First-principles data

With r2SCAN+rVV10, we obtain for BiCdS2Cl (Pnma) a D_calc of 5.93 g/cc, an E_hull (compound itself excluded from the hull) of -31 meV atom⁻¹ and a cohesive energy of 3.09 eV atom⁻¹. With DFT-r2SCAN, we obtain for a (131)-oriented surface of Sr₂Na₃SbO₆ (C2/m, no. 12) an IP of 4.1 eV. With DFT-HSE06, we obtain for Bi2MoO4(TeO3)2 (C2/c) a calculated smallest valence-to-conduction band separation at the same k-point of 3.50 eV. With DFT-HSE06, we obtain for Ca₁₄HgCdO₁₆ (calcium mercury cadmium oxide) (P4/mmm, no. 123) a formation energy of -2.7 eV atom⁻¹. Calculations on ZrTi₂Ge (zirconium titanium germanide) (P4₂/n, no. 86) (no spin) with DFT-r2SCAN yield a D_calc of 5.90 g/cc, a cohesive energy of 5.21 eV atom⁻¹ and an electronic DOS g(EF) of 1.055 per eV per atom. With DFT-r2SCAN, we obtain for HoCo₂Ge₂ (holmium cobalt germanide) (I4/mmm, no. 139) a D_calc of 9.10 g/cc, an E_hull (compound itself excluded from the hull) of -65 meV atom⁻¹ and an electronic DOS g(EF) of 0.48 per eV per atom. With DFT-r2SCAN, we obtain for CaTi₂SnO₆ (calcium titanium tin oxide) (Pmc2₁, no. 26) a r2SCAN-calculated ε_inf of 6.00. Calculations on SrBe₂N₂ (strontium beryllium nitride) (I4/mcm, no. 140) with QSGW with the vertex yield a quasiparticle band gap from QSGW including vertex corrections of 4.05 eV and a minimum vertical gap Eg,dir at the vertex-corrected QSGW level of 4.21 eV.